Simulation summary

With r2SCAN+U+rVV10, we obtain for Co4 O9 Ta2 (space group P-3c1) a density of 7.57 g/cm³ and an energy above competing phases of 4 meV/atom.